| formula | space group | system | observed | method | theoretical E_gap [eV] |
|---|---|---|---|---|---|
| monoclinic TaAl₆ | #12 | - | - | BEEF-vdW | 0.00 |
| monoclinic CuP₂MoSe₆ | #12 | - | - | rev-vdW-DF2 | 0.00 |
| cubic Y₃PbC | #221 | biaxially strained by -1.6% in the (110) plane | - | DFT (LDA) | 0.00 |
| NiAs-type ScTe | - | biaxially strained by -1.5% in the (101̄0) plane | - | vdW-DF3-opt1 | 0.00 |
| monoclinic Pb₃Sn₃Se₄Te₂ | #12 | - | - | LMBJ | 0.00 |
| trigonal NiTi | #147 | - | NiTi (austenite, Pm-3m): band gap 0 eV (metallic, no gap) | hybrid DFT (HSE06) | 0.00 |
| 1T-NbSe₂ | - | +2.4% strain applied along the [11̄00] axis | unstrained NbSe2 (P63/mmc): band gap 0 eV (a metal, no gap) | DFT (LDA) | 0.00 |
| tetragonal Sr₃Al | #123 | - | - | TM | 0.00 |
| rhombohedral KAgC₂N₂ | #166 | - | - | DFT-PBEsol | 3.33 |
| Ga4AlAs3Sb2 | Imm2 | -0.75% biaxial strain in the (100) plane | - | hybrid DFT (HSE06) | 1.02 |
| triclinic C₄H₅BrClN₃ | #2 | - | - | DFT (LDA) | 2.27 |
| orthorhombic ZnNi₅ | #65 | +1.5% strain applied along the [100] axis | - | DFT (r2SCAN) | 0.00 |
| orthorhombic Ca₄O₂TeSe | #38 | - | - | hybrid DFT (HSE06) | 2.38 |
| trigonal InAl₄BAs₆ | #156 | - | - | revPBE0 | 1.05 |
| ZrMnO4 | P21/c | at 6 GPa | - | PBEsol+DMFT | 2.06 |
| trigonal Zr₃NbAl₂C₂ | #156 | biaxially strained by +2% in the (0001) plane, cell otherwise fixed | - | hybrid DFT (HSE06) | 0.00 |
| Sr2BiAsO2Te3 | Cm | - | - | hybrid DFT (HSE06) | 1.15 |
| triclinic Li₂HPS₄ | #1 | - | - | DFT (r2SCAN) | 2.87 |
| GaSbSe | Cm | at 4 GPa | - | hybrid DFT (HSE06) | 1.32 |
| triclinic C₁₈H₁₀Cl₂ | #2 | - | - | HSE06+D3 | 1.80 |
| tetragonal W₈Pt | #139 | - | - | r2SCAN+rVV10 | 0.00 |
| monoclinic Ag₄SnSiS₆ | #8 | +1.5% shear deformation between [100] and [010] | - | DFT-PBEsol | 0.00 |
| monoclinic NaP₃O₈ | #12 | - | - | QSGW | 9.46 |
| trigonal W₃ZrS₇Te | #156 | at a pressure of 4 GPa | - | HSE06+D3(BJ) | 0.00 |
| monoclinic MgIn₂Se₂Te₂ | #5 | biaxially strained by -3.6% in the (001) plane | - | GW (G₀W₀@HSE06) | 2.15 |
| hexagonal Mg₃S₂Te | #186 | - | - | CAM-B3LYP | 4.98 |
| Ag2PbSiO4 | I-4 | at 4 GPa | - | hybrid DFT (HSE06) | 2.59 |
| tetragonal NbW₄Mo₅ | #123 | - | - | MS-PBEl | 0.00 |
| K3Mg2F7 | I4/mmm | - | - | evGW@r2SCAN | 12.24 |
| RbPbBi | P63mc | +2% biaxial strain in the (11-20) plane | - | GW (G₀W₀@HSE06) | 0.49 |
| tetragonal MnGe₄S₅ | #79 | ferromagnetic (101) sheets with alternating magnetization | - | hybrid DFT (HSE06) | 0.84 |
| cubic TaCo₄Au | #216 | FM ordering | - | HSEsol | 0.00 |